When an unsupported (101) nanosheet comprising 8 cationic layers of m-ZrO2 (P21/c) (with 2 H2O taken up on each face per 42 Å² cell) is calculated with one-shot HSE06 on r2SCAN+rVV10 orbitals and geometries (remark: this method missed its lab check; sensitive to the arrangement of H; the k-mesh can miss a band edge), the ionisation energy (from the bulk band edge, mean of both faces) is 7.86 eV.
We ran optB86b-vdW on r2SCAN geometries on a Re atom occupying a Ta lattice site (Re(Ta)) in hexagonal Ta5N6 (space group P63/mcm, no. 193) (the lowest of the inequivalent sites) (remark: not checked against measurements) and found that its solution energy (against bulk Re and bulk Ta) is 2.85 eV.
When a Si dangling bond (backed by two C and one N) with added F near the interface of nitrided SiO2 on 4H-SiC(11-20) (0.7 Å into the 4H-SiC from interface 1) is calculated with r2SCAN (remark: one site in one model; the site was built around H, so may be tight; a lower structure may be missing; not checked against measurements), the binding energy (positive if bound) relative to a free F atom (charge 0 before and after) is 6.75 eV, the binding energy (positive if bound) relative to a free F atom (Fermi level at the VBM of 4H-SiC) is 5.84 eV, the binding energy (positive if bound) relative to a free F atom (Fermi level at mid-gap of 4H-SiC) is 6.75 eV and the binding energy (positive if bound) relative to a free F atom (Fermi level at the CBM of 4H-SiC) is 6.51 eV.
When an extra Sb atom in amorphous AlN (charge +2, Fermi level at mid-gap, mean over cells' lowest sites) is calculated with r2SCAN (remark: not checked against measurements; a learned potential made the glass; the glass settled further in some cells), the solution energy (against bulk Sb) is 3.60 eV and the solution energy (against a free Sb atom) is 1.06 eV.